Simulation summary

- GePdSe3 [C2/m], silicon on the germanium site (Si_{Ge}), 1 in every 6 substituted: r2SCAN+rVV10 a-axis length 14.74 angstrom, length of lattice vector b 3.625 angstrom, cell length c 9.485 angstrom, mean distance between the dopant and its 4 nearest neighbours 2.291 angstrom, per-atom volume change ΔV/V0 -0.275 %